Calculated properties

DFT (r2SCAN) run on Y2NiAuGa4 (Amm2) finished: Drude plasma energy ħΩ_p = 3.47 eV, RMS Fermi velocity = 6.00 ×10⁵ m/s, product of electrical resistivity ρ and carrier mean free path λ = 26.4 ×10⁻¹⁶ Ω m², ωp,min = 2.75 eV, largest principal plasma frequency = 3.95 eV, best-axis ρλ = 19.7 ×10⁻¹⁶ Ω m²
DFT (r2SCAN) run on tetragonal BaPdAgSn₂ (P4/nmm) finished: Drude plasma energy ħΩ_p = 4.65 eV, RMS Fermi velocity = 6.61 ×10⁵ m/s, product of electrical resistivity ρ and carrier mean free path λ = 15.6 ×10⁻¹⁶ Ω m², ωp,min = 3.62 eV, largest principal plasma frequency = 5.09 eV, best-axis ρλ = 13.0 ×10⁻¹⁶ Ω m²
DFT (r2SCAN) run on tetragonal Sc₂Cu₂Ag (P4/mbm) finished: Drude plasma energy ħΩ_p = 3.64 eV, RMS Fermi velocity = 3.41 ×10⁵ m/s, product of electrical resistivity ρ and carrier mean free path λ = 14.5 ×10⁻¹⁶ Ω m², ωp,min = 3.27 eV, largest principal plasma frequency = 4.30 eV, best-axis ρλ = 11.7 ×10⁻¹⁶ Ω m²
DFT (r2SCAN) run on orthorhombic Th₄Pt₃Au (Imm2) finished: Drude plasma energy ħΩ_p = 4.18 eV, RMS Fermi velocity = 5.02 ×10⁵ m/s, product of electrical resistivity ρ and carrier mean free path λ = 15.4 ×10⁻¹⁶ Ω m², ωp,min = 3.74 eV, largest principal plasma frequency = 4.66 eV, best-axis ρλ = 13.0 ×10⁻¹⁶ Ω m²
r²SCAN+rVV10 run on Ag7SbTe6 (R3) finished: Drude plasma energy ħΩ_p = 2.15 eV, RMS Fermi velocity = 2.99 ×10⁵ m/s, product of electrical resistivity ρ and carrier mean free path λ = 33.9 ×10⁻¹⁶ Ω m², ωp,min = 1.70 eV, largest principal plasma frequency = 2.35 eV, best-axis ρλ = 29.7 ×10⁻¹⁶ Ω m²
DFT (r2SCAN) run on Sr3Mg7In4 (C2/m) finished: Drude plasma energy ħΩ_p = 3.41 eV, RMS Fermi velocity = 5.24 ×10⁵ m/s, product of electrical resistivity ρ and carrier mean free path λ = 23.3 ×10⁻¹⁶ Ω m², ωp,min = 3.11 eV, largest principal plasma frequency = 3.77 eV, best-axis ρλ = 18.5 ×10⁻¹⁶ Ω m²
DFT (r2SCAN) run on cubic Ca₆Bi₂ON (Fm3̄m) finished: Drude plasma energy ħΩ_p = 2.79 eV, RMS Fermi velocity = 5.42 ×10⁵ m/s, product of electrical resistivity ρ and carrier mean free path λ = 34.9 ×10⁻¹⁶ Ω m²
DFT (r2SCAN) run on monoclinic LaY₅P₆ (C2/m) finished: Drude plasma energy ħΩ_p = 1.38 eV, RMS Fermi velocity = 5.08 ×10⁵ m/s, product of electrical resistivity ρ and carrier mean free path λ = 135 ×10⁻¹⁶ Ω m², ωp,min = 1.37 eV, largest principal plasma frequency = 1.38 eV, best-axis ρλ = 135 ×10⁻¹⁶ Ω m²
DFT (r2SCAN) run on CsCl-type DyMg finished: Drude plasma energy ħΩ_p = 4.12 eV, RMS Fermi velocity = 3.75 ×10⁵ m/s, product of electrical resistivity ρ and carrier mean free path λ = 11.5 ×10⁻¹⁶ Ω m²
DFT (r2SCAN) run on Ba2SrAg3 (P4/mmm) finished: Drude plasma energy ħΩ_p = 4.07 eV, RMS Fermi velocity = 4.75 ×10⁵ m/s, product of electrical resistivity ρ and carrier mean free path λ = 15.5 ×10⁻¹⁶ Ω m², ωp,min = 3.94 eV, largest principal plasma frequency = 4.14 eV, best-axis ρλ = 14.7 ×10⁻¹⁶ Ω m²
DFT (r2SCAN) run on orthorhombic Ba₂PtGa₃ (Fmmm) finished: Drude plasma energy ħΩ_p = 3.53 eV, RMS Fermi velocity = 4.84 ×10⁵ m/s, product of electrical resistivity ρ and carrier mean free path λ = 22.0 ×10⁻¹⁶ Ω m², ωp,min = 1.61 eV, largest principal plasma frequency = 4.27 eV, best-axis ρλ = 15.8 ×10⁻¹⁶ Ω m²
DFT (r2SCAN) run on monoclinic Pd₈PtTe₂ (C2/m) finished: Drude plasma energy ħΩ_p = 3.31 eV, RMS Fermi velocity = 3.41 ×10⁵ m/s, product of electrical resistivity ρ and carrier mean free path λ = 16.7 ×10⁻¹⁶ Ω m², ωp,min = 2.69 eV, largest principal plasma frequency = 3.59 eV, best-axis ρλ = 14.7 ×10⁻¹⁶ Ω m²
DFT (r2SCAN) run on monoclinic Hf₂NiIr (P2₁/m) finished: Drude plasma energy ħΩ_p = 3.76 eV, RMS Fermi velocity = 3.89 ×10⁵ m/s, product of electrical resistivity ρ and carrier mean free path λ = 14.4 ×10⁻¹⁶ Ω m², ωp,min = 3.21 eV, largest principal plasma frequency = 4.13 eV, best-axis ρλ = 12.0 ×10⁻¹⁶ Ω m²
DFT (r2SCAN) run on orthorhombic Mo₂Ir₃B₅ (Imm2) finished: Drude plasma energy ħΩ_p = 4.00 eV, RMS Fermi velocity = 4.51 ×10⁵ m/s, product of electrical resistivity ρ and carrier mean free path λ = 15.2 ×10⁻¹⁶ Ω m², ωp,min = 3.42 eV, largest principal plasma frequency = 4.41 eV, best-axis ρλ = 13.9 ×10⁻¹⁶ Ω m²
DFT (r2SCAN) run on orthorhombic WCo₂B₄ (Immm) finished: Drude plasma energy ħΩ_p = 4.03 eV, RMS Fermi velocity = 4.78 ×10⁵ m/s, product of electrical resistivity ρ and carrier mean free path λ = 15.4 ×10⁻¹⁶ Ω m², ωp,min = 3.33 eV, largest principal plasma frequency = 4.72 eV, best-axis ρλ = 11.8 ×10⁻¹⁶ Ω m²
DFT (r2SCAN) run on rhombohedral CaLa₂Cu₉ (R3̄m) finished: Drude plasma energy ħΩ_p = 3.00 eV, RMS Fermi velocity = 3.78 ×10⁵ m/s, product of electrical resistivity ρ and carrier mean free path λ = 23.0 ×10⁻¹⁶ Ω m², ωp,min = 2.47 eV, largest principal plasma frequency = 3.23 eV, best-axis ρλ = 19.9 ×10⁻¹⁶ Ω m²